Computed values

An O atom (bonded to 1 Ga and 2 Zn; 3.87 Å from the defect) at interstitial H (charge -1; as H on metal; nearest metals Ga at 1.6 Å, Ga at 2.0 Å, Ga at 2.8 Å, Zn at 3.3 Å and In at 3.4 Å) in amorphous InGaZnO4 of low density (4.75 g/cm³) was studied in LAK on r2SCAN geometries (remark: such values missed their lab check; a learned potential made the glass; usually not the lowest form at this charge), where its ¹⁷O quadrupole coupling C_Q (eQV_zz/h) equals 5.06 MHz.